Calculated properties

WC run on Ta4ZnC2P (P-6m2) finished: average DOS within approximately ±0.4 eV of the Fermi level = 0.309 states/eV per atom
PET-OMat-S (machine-learned potential) run on Ta2Nb3Ge (Cmmm) finished: compression modulus = 171 GPa
DFT-r2SCAN run on Pt5InGe (P4/mmm), neutral In vacancy, 28 atoms per supercell finished: average DOS within approximately ±0.4 eV of the Fermi level = 0.628 states/eV per atom
DFT (LDA) run on MgScZnIn(1 1 0) surface (F-43m), 12.0 Å thick film (remark: doubtful) finished: average DOS within approximately ±0.2 eV of the Fermi level = 0.484 states/eV per atom
PET-OMAD-S (machine-learned potential) run on MgGa2SiN4(1 0 0) surface (I-42m), 9.1 Å thick film finished: surface energy = 3.20 J/m2
HISS run on YHfPt4Ga2(11-20) surface (P-6m2), 8.6 Å thick film finished: calculated E_gap = 0.00 eV
HSE12s run on Pd8AuSn6 (R-3), (11-20) surface, 7.8 Å film finished: work function = 4.45 eV
DFT-HSE06 run on Ge2HfTiO6(11-20) surface (R3m), 11.2 Å thick film finished: calculated lowest direct bandgap = 2.466 eV
PBEsol0 run on CsKPdH4 (I-4m2) finished: calculated widest DOS gap near the Fermi level EF = 4.351 eV, calculated energy of the lowest unoccupied state relative to the highest occupied state = 4.351 eV
r²SCAN+D4 run on Ca4BiTe2Br (Cccm) finished: electron effective mass = 0.35 m_0
DFT-HSE06 run on Ir2Ni5Ga(1 1 0) surface (Fmmm), 10.4 Å thick film (remark: doubtful: it includes the strain energy of another functional's geometry) finished: surface energy = 1.97 J/m2
MS1 run on ZnVO3(0 0 1) surface (P-1), 19.9 Å thick film finished: magnetic moment = 0.20 Bohr magnetons per atom
HISS run on ZrGe3O8 (P2) finished: compression modulus = 260 GPa
DFT-PBEsol run on La2PdGe2 (C2/m), neutral Pd-on-La antisite defect (8-fold site), 30-atom supercell, elemental reference states finished: E_f = 1.72 eV
DFT-HSE06 run on LaScGa6 (P4/mmm), Al dopant on a Ga site (next to 8 Ga, 2 La and 2 Sc), 1 in every 24 substituted finished: ΔE_sub = 0.14 eV
DFT-PBEsol run on Ag2CoAlF7 (Imma), neutral F vacancy (next to 1 Al), 44-atom supercell, elemental reference states (remark: doubtful: the cell isn't fully relaxed) finished: E_f = 3.28 eV
SevenNet-l3i5 (machine-learned potential) run on lithium hexafluorotitanate (P-31m), neutral F vacancy, 27-atom supercell, elemental reference states finished: E_f = 4.65 eV
TM run on Nb5S2 (P-1), neutral S-on-Nb antisite defect (13-fold site), 28-atom cell, Nb-rich growth conditions (remark: doubtful: it includes the strain energy of another functional's geometry) finished: E_f = 2.44 eV
DFT-PBEsol run on Mg4Sn3 (Immm), (100) surface, 8.1 Å film finished: surface energy = 0.70 J/m2
HSE06+D3(BJ) run on BiSbSe3 (Pmn21), sheet, 1 layer (remark: doubtful) finished: E_vac − E_VBM = 5.61 eV
SevenNet-l3i5 (machine-learned potential) run on Mg3Cd3STe5 (P3m1), neutral Cd interstitial, 48-atom supercell, elemental reference states finished: E_f = 1.01 eV
PBEsol+DMFT run on MnCoNi2 (P4/mmm) finished: maximum PM-phase persistent d-shell moment = 3.383 μB, max. instantaneous d moment = 3.580 μB
DFT-r2SCAN run on Zn4Se3Te (I-42m) finished: calculated E_gap = 1.78 eV
DFT-HSE06 run on CaFe2SiP (I4mm), neutral Si vacancy, 25 atoms per supercell finished: spin polarisation near the Fermi level = 3.88 %, largest local spin magnetic moment μ_spin = 2.908 μB
optB86b-vdW+SOC run on Mg2TiAu3(1 0 1) surface (P4/mmm), 6.0 Å thick film finished: work function = 4.01 eV
HISS run on Cu3NiAl6 (Amm2) finished: average DOS within approximately ±0.4 eV of the Fermi level = 0.301 states/eV per atom
TM run on chromium gallium carbide (R-3m) finished: calculated E_gap = 0.00 eV; vs observed: Cr2GaC (Cr2AlC type, P63/mmc): band gap 0 eV (a metal, no gap)
r²SCAN+D3(BJ) run on HfTiS2Se2 (Pm), 2D sheet, layer number N = 1 finished: enthalpy of formation = -1.48 eV per atom
DFT-HSE06 run on Ba2Cu4GeSb3 (P-4m2) finished: average DOS within approximately ±0.4 eV of the Fermi level = 0.283 states/eV per atom
HSEsol run on Ag2Cu4AsPS8 (Pm) finished: E_onset (α = 10 μm⁻¹) = 2.379 eV, reflectance R at λ = 589 nm = 28.12 %, refractive index at 589 nm = 3.238, k at 589 nm = 0.245, refractive index at 193 nm = 2.336, k at 193 nm = 1.240
mBEEF run on BaSr2Zr2PbO9 (P3m1) (remark: doubtful: the cell and its end members may not have kept one structure) finished: ΔE_mix vs. P-3m1 Ba3Zr2PbO9 and P-3m1 Sr3Zr2PbO9 = 0.496 meV per atom
TASK run on B2CS (I-42d) finished: calculated widest DOS gap near the Fermi level EF = 1.870 eV, calculated energy of the lowest unoccupied state relative to the highest occupied state = 1.870 eV